First-principles data

HSE06+D3(BJ) predicts that a sheet of Hf2ZrTaS8 in C2/m (2 layers) has an electronic density of states near the Fermi level (within about 0.2 eV) of 0.354 states/eV per atom.
DFT-PBEsol predicts that the (110) facet of CrIr5 in Amm2, no. 38 (4.6 Å thick layer) (remark: doubtful) has an electronic density of states near the Fermi level (within about 0.2 eV) of 1.165 states/eV per atom, a spin polarization near EF of -0.89 % and a largest atomic spin magnetic moment of 1.580 μB.
DFT-PBEsol predicts that the (100) facet of Ag4Cu in P4/nmm, no. 129 (4.3 Å thick layer) has an electronic density of states near the Fermi level (within about 0.2 eV) of 0.321 states/eV per atom.
rVV10 gives a 2D sheet of HfTiSe3Te in Pm, no. 6 (1 layer thick) an electronic density of states near the Fermi level (within about 0.2 eV) of 0.290 states/eV per atom.
DFT-PBEsol gives the (10-10) facet of Zr3Mn3Ge2Si in P-62m, no. 189 (5.7 Å thick layer) (remark: doubtful) an electronic density of states near the Fermi level (within about 0.2 eV) of 0.840 states/eV per atom.
BEEF-vdW predicts that MoNi3 in P6_3/mmc, no. 194 has an electronic density of states near the Fermi level (within about 0.2 eV) of 1.080 states/eV per atom.
DFT-PBEsol gives the (110) facet of Ta3MoN4 in P2/m, no. 10 (10.0 Å thick layer) an electronic density of states near the Fermi level (within about 0.2 eV) of 0.398 states/eV per atom.
r²SCAN+SOC predicts that TaAsTe in Immm has an electronic density of states near the Fermi level (within about 0.2 eV) of 0.477 states/eV per atom.